DFT results

Sr2SnI6 (C2/m) was studied in rVV10, where its hole mass (harmonic mean over directions) equals 0.934 m_e, its shear modulus (Hill average) equals 6.44 GPa, its Young's modulus (Hill average) equals 16.93 GPa and its Poisson's ratio (Hill average) equals 0.314.